We ran HSE06 + spin-orbit coupling on electrons in C14H26CdN2O12 [P-1] (remark: The electrons are so heavy that they may hop rather than move in bands, which the calculation assumes) and found that its Seebeck coefficient at 900 K and a carrier concentration of 1e+18 cm⁻³ is -726 μV K⁻¹, its Seebeck coefficient at 900 K and a carrier concentration of 1e+19 cm⁻³ is -527 μV K⁻¹, its Seebeck coefficient at 900 K and a carrier concentration of 1e+20 cm⁻³ is -327 μV K⁻¹ and its Seebeck coefficient at 900 K and a carrier concentration of 1e+21 cm⁻³ is -110 μV K⁻¹.

When negative charge carriers (e⁻) in BaMg2Al2N4 [Cm] is calculated with r2SCAN + spin-orbit coupling, the Seebeck coefficient at 900 K and a carrier concentration of 1e+18 cm⁻³ is -654 μV K⁻¹, the Seebeck coefficient at 900 K and a carrier concentration of 1e+19 cm⁻³ is -456 μV K⁻¹, the Seebeck coefficient at 900 K and a carrier concentration of 1e+20 cm⁻³ is -263 μV K⁻¹ and the Seebeck coefficient at 900 K and a carrier concentration of 1e+21 cm⁻³ is -97 μV K⁻¹.

When negative charge carriers (e⁻) in BaSr2S3 [P-3m1] is calculated with r2SCAN + spin-orbit coupling, the Seebeck coefficient at 900 K and a carrier concentration of 1e+18 cm⁻³ is -644 μV K⁻¹, the Seebeck coefficient at 900 K and a carrier concentration of 1e+19 cm⁻³ is -446 μV K⁻¹, the Seebeck coefficient at 900 K and a carrier concentration of 1e+20 cm⁻³ is -252 μV K⁻¹ and the Seebeck coefficient at 900 K and a carrier concentration of 1e+21 cm⁻³ is -87 μV K⁻¹.

When hole transport in YMoN3 [Ama2] is calculated with HSE06 + spin-orbit coupling, the Seebeck coefficient at 900 K and a carrier concentration of 1e+18 cm⁻³ is 782 μV K⁻¹, the Seebeck coefficient at 900 K and a carrier concentration of 1e+19 cm⁻³ is 584 μV K⁻¹, the Seebeck coefficient at 900 K and a carrier concentration of 1e+20 cm⁻³ is 386 μV K⁻¹ and the Seebeck coefficient at 900 K and a carrier concentration of 1e+21 cm⁻³ is 188 μV K⁻¹.

We ran r2SCAN + spin-orbit coupling on negative charge carriers (e⁻) in Hg3BeTe4 [I-42m] (remark: The undoped crystal's own electrons and holes change the coefficient by 10 μV/K or more up to 10¹⁸ per cm³ at 600 K and up to 10¹⁸ at 900 K, and the second set's often at heavier doping and lower temperature too. Those values hang on the gap, and on giving electrons and holes the same relaxation time. r2SCAN usually makes a gap too narrow. HSE06 gives these bands a gap of 0.60 eV) and found that its Seebeck coefficient at 900 K and a carrier concentration of 1e+18 cm⁻³ is -140 μV K⁻¹ and its Seebeck coefficient at 900 K and a carrier concentration of 1e+19 cm⁻³ is -130 μV K⁻¹.

When negative charge carriers (e⁻) in Ba2Ti7O16 [R-3] is calculated with HSE06 + spin-orbit coupling (remark: The electrons are so heavy that they may hop rather than move in bands, which the calculation assumes), the Seebeck coefficient at 900 K and a carrier concentration of 1e+18 cm⁻³ is -873 μV K⁻¹, the Seebeck coefficient at 900 K and a carrier concentration of 1e+19 cm⁻³ is -675 μV K⁻¹, the Seebeck coefficient at 900 K and a carrier concentration of 1e+20 cm⁻³ is -476 μV K⁻¹ and the Seebeck coefficient at 900 K and a carrier concentration of 1e+21 cm⁻³ is -276 μV K⁻¹.

We ran HSE06 + spin-orbit coupling on holes in Li3RhH4 [Cmcm] and found that its Seebeck coefficient at 900 K and a carrier concentration of 1e+18 cm⁻³ is 406 μV K⁻¹, its Seebeck coefficient at 900 K and a carrier concentration of 1e+19 cm⁻³ is 549 μV K⁻¹, its Seebeck coefficient at 900 K and a carrier concentration of 1e+20 cm⁻³ is 357 μV K⁻¹ and its Seebeck coefficient at 900 K and a carrier concentration of 1e+21 cm⁻³ is 152 μV K⁻¹.

When hole transport in CaB2S3O13 [P2_1/m] is calculated with r2SCAN + spin-orbit coupling (remark: The holes are so heavy that they may hop rather than move in bands, which the calculation assumes), the Seebeck coefficient at 900 K and a carrier concentration of 1e+18 cm⁻³ is 853 μV K⁻¹, the Seebeck coefficient at 900 K and a carrier concentration of 1e+19 cm⁻³ is 655 μV K⁻¹, the Seebeck coefficient at 900 K and a carrier concentration of 1e+20 cm⁻³ is 456 μV K⁻¹ and the Seebeck coefficient at 900 K and a carrier concentration of 1e+21 cm⁻³ is 259 μV K⁻¹.